DFT results

Formula, System, Functional, Remark, NQCC C_Q for ¹⁷O [MHz]
amorphous InGaZnO₄ with a low mass density of 4.75 g cm⁻³, "O atom (bonded to 2 Ga and 1 Zn; 3.24 Å from the defect) at interstitial H (charge +1; as a hydroxyl; nearest metals Ga at 2.4 Å, In at 2.6 Å, Zn at 2.8 Å, Ga at 3.2 Å and Zn at 3.3 Å)", HSE06 on r2SCAN geometries, such values missed their lab check; a learned potential made the glass, 4.96